crystal & space group & system & functional & remark & substitution energy E_sub [eV] \\
\hline
SrPdSn3 & I4mm & Zr substituting for Sr, 1 in 5 & PBEsol & - & 2.72 \\
pseudobrookite-type dialuminium titanium pentaoxide & - & Se dopant on an Al site (Se_Al), 1/12 substitution & PET-OMat-S+D3(BJ) (machine-learned potential) & - & 8.03 \\
Sr2RuAlO6 & Fm-3m & Ba dopant on a Sr site (Ba_Sr), 1/8 substitution & SCAN+rVV10 & not the ground state; doubtful: it includes the strain energy of another functional's geometry & 0.38 \\
Pb3SnSe2Te2 & P4mm & In substituting for Sn, 1 in 4 & SOGGA & doubtful: it includes the strain energy of another functional's geometry & 0.26 \\
SiSb4Te7 & P-3m1 & P dopant on a Si site (P_Si), 1/4 substitution & rVV10 & - & 0.58 \\
copper(I) tetracyanoborate & P-43m & Cd dopant on a Cu site (Cd_Cu), 1/4 substitution & r2SCAN & - & 2.31 \\
MgZn3SSe3 & Cm & Sb dopant on a Mg site (Sb_Mg), 1/4 substitution & PBEsol & doubtful & 3.94 \\
Y2AgZn4Al3 & C222 & Cd dopant on a Zn site (Cd_Zn) (site 2 of 3), 1/12 substitution & HSE06 & doubtful: it includes the strain energy of another functional's geometry & 0.33 \\
L12 TiPt3 & - & Mg dopant on a Ti site (Mg_Ti), 1/8 substitution & r2SCAN & doubtful & 0.07 \\
InSbTe2 & - & As substituting for Te (5-fold site) in a sheet, 1 in 16 & HSE06 & doubtful: it includes the strain energy of another functional's geometry & 0.50 \\
Ti5Pt3Ni2Ge5 & C2 & In substituting for Ge (site 1 of 3), 1 in 10 & r2SCAN & - & 1.44 \\
zinc-blende aluminium antimonide & - & Ta dopant on an Al site (Ta_Al), 1/27 substitution & PET-OMat-S (machine-learned potential) & - & 2.91 \\